Calculations on the (110) surface plane of Ag2MgGeTe4 (space group I-4, tetragonal) with r²SCAN+rVV10 yield a surface energy of 0.51 J/m². Calculations on the (11-20) surface plane of HoOs3IrP12 (space group R-3, rhombohedral) with r2SCAN meta-GGA yield a surface energy of 1.81 J/m². With r2SCAN meta-GGA, we obtain for the (01-1) surface plane of Pd4Pt16As5Se11 (space group P1, triclinic) a surface energy of 1.00 J/m². Calculations on the (110) surface plane of BaGa4 (space group I4/mmm, tetragonal) with r²SCAN+rVV10 yield a surface energy of 1.05 J/m². Calculations on the (100) surface plane of Ca6BiS2ClF10 (space group I4mm, tetragonal) with r²SCAN+rVV10 yield a surface energy of 0.79 J/m². With r²SCAN+rVV10, we obtain for the (110) surface plane of Cd3Zn2TeSe4 (space group Imm2, orthorhombic) a surface energy of 0.58 J/m². With r²SCAN+rVV10, we obtain for the (111) surface plane of scandium pyrogermanate (space group Fd-3m, cubic) (remark: may be polar) a surface energy of 1.94 J/m². With r²SCAN+rVV10, we obtain for the (10-11) surface of CaPo (space group P63/mmc) a surface energy of 0.67 J/m². Calculations on the (301) surface of LaMg12 (space group I4/mmm) with r2SCAN meta-GGA yield a surface energy of 0.88 J/m². Calculations on the (001) surface of LiFe2Rh2IrO8 (space group P43212) with r²SCAN+U yield a surface energy of 1.51 J/m². Calculations on the (110) surface plane of bismuth tetroxide (space group P4_2/mnm, tetragonal) with r2SCAN meta-GGA yield a surface energy of 0.22 J/m². With DFT (PBEsol), we obtain for the (010) surface plane of ScHf2TiN4 (space group Cmmm, orthorhombic) a surface energy of 1.61 J/m². Calculations on the (01-13) surface of NaYCd2S4 (space group P-3m1) with r2SCAN meta-GGA yield a surface energy of 0.57 J/m². With r2SCAN meta-GGA, we obtain for the (10-1) surface plane of Cs3LiHfO4 (space group P2_1/m, monoclinic) a surface energy of 0.25 J/m². With r2SCAN meta-GGA, we obtain for the (010) surface plane of HgZn2S3 (space group Fdd2, orthorhombic) a surface energy of 0.39 J/m². Calculations on the (001) surface plane of MnAg3 (space group Imma, orthorhombic) with r2SCAN meta-GGA yield a surface energy of 1.04 J/m².